First-principles data

Formula & Space group & System & Method & Result \\
\hline
GeSnC$_3$ & R$\bar{3}$m & - & rVV10 & lowest optical phonon frequency at Γ (imaginary shown as negative) -64.58 cm^-1 \\
chalcopyrite MgSiP$_2$ & - & at 0.5 GPa & r²SCAN & lowest optical phonon frequency at Γ (imaginary shown as negative) 132.1 cm^-1; lattice thermal conductivity at 300 K, averaged over x, y and z 26.82 W/m·K; lattice thermal conductivity perpendicular to the c axis at 300 K 26.91 W/m·K; c-axis phonon thermal conductivity κ$_{ph}$ at T = 300 K 26.63 W/m·K; mean phonon thermal conductivity κ$_{ph}$ at 300 K, excluding phonon-isotope scattering 27.47 W/m·K \\
SrCaPtCu & F-43m & on the lattice of SrCaPtAu & GGA-PBEsol & lowest optical phonon frequency at Γ (imaginary shown as negative) 53.54 cm^-1 \\
NaScS2 & P-3m1 & - & LDA & lowest optical phonon frequency at Γ (imaginary shown as negative) 132.3 cm^-1 \\
CdZn$_3$S$_4$ & P3m1 & - & GGA-PBEsol & lowest optical phonon frequency at Γ (imaginary shown as negative) 42.00 cm^-1; lattice thermal conductivity at 300 K, averaged over x, y and z 11.18 W/m·K; lattice thermal conductivity perpendicular to the c axis at 300 K 12.71 W/m·K; c-axis phonon thermal conductivity κ$_{ph}$ at T = 300 K 8.095 W/m·K; mean phonon thermal conductivity κ$_{ph}$ at 300 K, excluding phonon-isotope scattering 11.91 W/m·K \\
GaAl2N3 & P3m1 & +1% biaxial strain in the (0001) plane & GGA-PBEsol & lowest optical phonon frequency at Γ (imaginary shown as negative) 146.6 cm^-1; lattice thermal conductivity at 300 K, averaged over x, y and z 117.1 W/m·K; lattice thermal conductivity perpendicular to the c axis at 300 K 140.5 W/m·K; c-axis phonon thermal conductivity κ$_{ph}$ at T = 300 K 70.21 W/m·K; mean phonon thermal conductivity κ$_{ph}$ at 300 K, excluding phonon-isotope scattering 123.2 W/m·K \\
Pd$_2$Cd$_3$ & P$\bar{3}$m1 & - & PET-OMat-S (machine-learned potential) & lowest optical phonon frequency at Γ (imaginary shown as negative) 77.99 cm^-1 \\
MgAg$_2$Al$_2$ & C2/m & +2.4% biaxial strain in the (001) plane & r²SCAN & lowest optical phonon frequency at Γ (imaginary shown as negative) 67.16 cm^-1 \\
Ca$_2$PbBr$_6$ & C2/m & - & r²SCAN+rVV10 & lowest optical phonon frequency at Γ (imaginary shown as negative) 13.46 cm^-1 \\
Cd3Zn2S4Te & R3m & - & GGA-PBEsol & lowest optical phonon frequency at Γ (imaginary shown as negative) 28.02 cm^-1; lattice thermal conductivity at 300 K, averaged over x, y and z 6.998 W/m·K; lattice thermal conductivity perpendicular to the c axis at 300 K 8.039 W/m·K; mean phonon thermal conductivity κ$_{ph}$ at 300 K, excluding phonon-isotope scattering 7.213 W/m·K \\
MgLa$_2$HfO$_6$ & R$\bar{3}$ & - & GGA-PBEsol & lowest optical phonon frequency at Γ (imaginary shown as negative) -61.52 cm^-1; average high-frequency dielectric constant 4.750; orientationally averaged refractive index in the long-wavelength limit 2.179; refractive index difference n$_e$ − n$_o$ -0.102 \\
HfZr$_3$W$_4$N$_4$ & I4mm & - & GGA-PBEsol & lowest optical phonon frequency at Γ (imaginary shown as negative) 117.6 cm^-1 \\